First-principles data

Calculations on Ga2RuIr (Fm-3m) with PBEsol yield a V/N of 13.5 Å3/atom.